Calculated properties

- Br3 In1 (R-3m), temperature: 300: Boltzmann equation in PET-MAD, on a structure that the potential relaxed and DFT didn't off-diagonal share of the lattice thermal conductivity at 300 K in an MLIP-based BTE calculation 27.99 %, four-phonon scattering rate normalized to the total rate for heat-carrying phonons at 300 K (BTE with MLP force constants) 14.5 %, mean free path above which phonons carry half of the heat at 300 K (Boltzmann transport, machine-learned potential) 40.2 nm, a-axis lattice thermal conductivity at 300 K (BTE, machine-learned potential) 0.78 W m-1 K-1, MLIP-BTE κl ∥ b at 300 K 0.78 W m-1 K-1, c-axis κ_lat at 300 K from Boltzmann transport with a machine-learned force field 0.40 W m-1 K-1
- PbSi2O6 (P-31m), bands: hse06, direction: fastest, kelvin: 300, field: 100, length: 50, height: 1.2: ensemble Monte Carlo (on r2SCAN's valleys corrected by HSE06, with an input set by hand) (remark: with an input chosen by hand) Monte Carlo electron mobility along the field 330 cm2/V·s
- Sc1 Se2 Te2 Y1 (P2₁/c), temperature: 600, bands: hse06, carriers: electrons, doping: 19: r2SCAN's bands fitted to HSE06's (with spin-orbit coupling) HSE06 band gap of the underlying bands, including spin–orbit coupling 0.86 eV
- O5 Ta2 (Pmmn), temperature: 300: Boltzmann equation in r2SCAN average lattice thermal conductivity at 300 K from the Boltzmann transport equation with r2SCAN 10.48 W m-1 K-1, smallest principal value of the lattice thermal conductivity tensor at 300 K calculated with the r²SCAN functional 4.82 W m-1 K-1, κph anisotropy (most conductive over least conductive direction) at T = 300 K in r2SCAN 3.6, r2SCAN average phonon linewidth-to-frequency ratio at 300 K 2.8 %, Wigner coherence term as a fraction of the total lattice thermal conductivity at 300 K (r2SCAN, Boltzmann transport) 4.87 %; vs lab value: O5 Ta2 (phase not stated): thermal conductivity = 0.12 W/(m K) (cross-plane, 0.5-2.0 um sputtered film on silicon)
- La4 Sb3 (I4/mmm): anisotropic Eliashberg theory in r2SCAN superconducting transition temperature from anisotropic Eliashberg theory with the r2SCAN functional 7.2 K; vs lab value: La4 Sb3 (anti-Th3P4 type, I-43d): superconducting temperature = 0.25 K
- Bi2Ru2O7 (Fd-3m), (110) surface: DFT (r2SCAN) surface energy per unit area 1.0 J m⁻²
- Ge1 Hf1 S4 Sn1 (Pnma): r2SCAN+rVV10 mass per unit volume 5.09 g/cm³, formation energy with respect to competing phases 44 meV atom⁻¹, energy of cohesion 4.76 eV per atom
- Co2 Mg1 O4 (P4₁22), (110) surface: DFT (r2SCAN) surface energy per unit area 1.5 J m⁻²
- La4 Tl3 (I4/mmm): DFT (r2SCAN) theoretical band-gap energy 0.0 eV
- Fe1 Gd1 Mn1 O5 (Pbam): HSE06, on the structure from r2SCAN ε∞ (HSE06) 5.34
- LiGa6Si (R-3m), temperature: 900, bands: hse06, carriers: electrons, doping: 19: r2SCAN's bands fitted to HSE06's (with spin-orbit coupling) HSE06 band gap of the underlying bands, including spin–orbit coupling 0.52 eV
- Br1 La2 Na1 S1 Si2 (R3m): DFT-PBEsol mass per unit volume 4.64 g/cm³, formation energy with respect to competing phases 77 meV atom⁻¹, density of states at the Fermi level 0.28 per eV per atom
- Sr3Pd2O5 (Immm): HSE06 with spin-orbit coupling where it matters, at 300 K electron density-of-states effective mass (HSE06) 1.20 mₑ
- LiNbMoO6 (Pbcn): r2SCANh average volume per atom 11 Å³/atom
- Cs2 O3 Te1 (P-3): DFT (r2SCAN) formation energy per atom -1.6 eV per atom
- Ag2 Nb1 O6 Ta1 (R3): QSGW with the vertex fundamental gap from vertex-corrected quasiparticle self-consistent GW 4.19 eV, minimum direct band gap from QSGW with vertex corrections 4.19 eV